First-principles data

trigonal Pt₂Al₃ (P3̄m1, trigonal), +0.5% uniaxial deformation along [0001]; r2SCAN; calculated band gap 0.00 eV